First-principles data

Within r2SCAN, a (110) film of GdCu2In (about 9 Å thick, with Hf for the outermost Gd) is found to have a vacuum work function of 4.4 eV.

Within HSE06, BaCuSn(110) surface (No. 12) (film thickness 16.6 Å) is found to have a vacuum work function of 2.5 eV.